Zr₂ON₂ (space group P1) by r²SCAN => NN Zr–N separation 2.09 Å, NN Zr–O separation 2.14 Å
EuAg₂Si₂ (space group I4/mmm) by r²SCAN => nearest-neighbour spacing d(Si–Si) 2.30 Å, NN Ag–Si separation 2.61 Å, NN Eu–Si separation 3.24 Å
Sr2MgPt3Zn4 (space group P-4m2) by r²SCAN => NN Pt–Zn separation 2.55 Å, NN Mg–Zn separation 2.66 Å, NN Sr–Pt separation 3.20 Å
CsLiGd2S4 (space group Cmcm) by r2SCAN+rVV10 => NN Li–S separation 2.36 Å, NN Gd–S separation 2.74 Å, NN Cs–S separation 3.38 Å
MgNbPd6 (space group P4/mmm) by r²SCAN => nearest-neighbour spacing d(Pd–Pd) 2.74 Å, NN Nb–Pd separation 2.75 Å, NN Mg–Pd separation 2.79 Å
SrHfO₃ (strontium hafnate) (space group Imma) by r²SCAN => NN Hf–O separation 2.08 Å, NN Sr–O separation 2.51 Å
Li2TaO3 (space group C2/m) by r²SCAN => NN Ta–O separation 1.97 Å, NN Li–O separation 2.01 Å
Zr₅FeBi₂ (space group Pbam) by r²SCAN => NN Zr–Fe separation 2.39 Å, NN Zr–Bi separation 3.00 Å
ScTa₃Ru₄ (space group Pmmm) by r²SCAN => NN Ta–Ru separation 2.68 Å, NN Sc–Ru separation 2.74 Å
MoAlP (space group I4mm) by r²SCAN => NN Mo–P separation 2.52 Å, NN Mo–Al separation 2.60 Å
Zr3Rh2IrGa3 (space group P-62m) by r²SCAN => NN Ir–Ga separation 2.58 Å, NN Rh–Ga separation 2.65 Å, NN Zr–Rh separation 2.79 Å
CaMnO₂Cl (space group C2/m) by r2SCAN+U => NN Mn–O separation 1.87 Å, NN Ca–O separation 2.29 Å, NN Ca–Cl separation 2.84 Å
Al₂Se₂S (space group Imm2) by r2SCAN+rVV10 => NN Al–S separation 2.18 Å, NN Al–Se separation 2.42 Å
Y3Ru3Al (space group Cmcm) by r²SCAN => nearest-neighbour spacing d(Ru–Ru) 2.47 Å, NN Ru–Al separation 2.59 Å, NN Y–Ru separation 2.93 Å
FeTiRuO₆ (space group P3̄1c) by r2SCAN+U => NN Ru–O separation 1.95 Å, NN Ti–O separation 1.95 Å, NN Fe–O separation 2.03 Å
C₁₂H₁₀Cl₂HgN₂O₄ (space group P1̄) by r2SCAN+rVV10 => NN H–Cl separation 2.58 Å
Li₆Mn₅Fe(BO₃)₆ (space group Pm) by r2SCAN+U => NN B–O separation 1.38 Å, NN Li–O separation 1.93 Å, NN Mn–O separation 2.06 Å, NN Fe–O separation 2.09 Å
V₄Mo₃ (space group R3̄m) by r²SCAN => NN V–Mo separation 2.61 Å
Sc₂Mg₅Zr (space group I4/mmm) by r²SCAN => nearest-neighbour spacing d(Mg–Mg) 3.06 Å, NN Mg–Zr separation 3.06 Å, NN Sc–Mg separation 3.10 Å
SrCoRhSi₂ (space group I4̄m2) by r²SCAN => NN Co–Si separation 2.32 Å, NN Rh–Si separation 2.32 Å, NN Sr–Si separation 3.22 Å
TlCuPaTe₃ (space group Cmcm) by r2SCAN+rVV10 => NN Cu–Te separation 2.63 Å, NN Pa–Te separation 3.05 Å, NN Tl–Te separation 3.46 Å
Rb₂LiAmBr₆ (space group Fm3̄m) by r2SCAN+rVV10 => NN Li–Br separation 2.66 Å, NN Am–Br separation 2.82 Å, NN Rb–Br separation 3.88 Å
AcNi₂Ir₃ (space group P6/mmm) by r²SCAN => NN Ni–Ir separation 2.54 Å, NN Ac–Ni separation 3.09 Å
Sr₂Bi₂O₅ (space group Ima2) by r²SCAN => NN Bi–O separation 2.07 Å, NN Sr–O separation 2.42 Å